At the GGA-PBE level, ordered NbAs0.5P0.5(010) (Pc, No. 7) (14.5 Å thick) shows an electron affinity of 4.00 eV.
At the HSE06@PBE level, ordered Ge0.5Si0.5O2(001) (C2, No. 5) (19.0 Å thick) shows an electron affinity of 4.97 eV.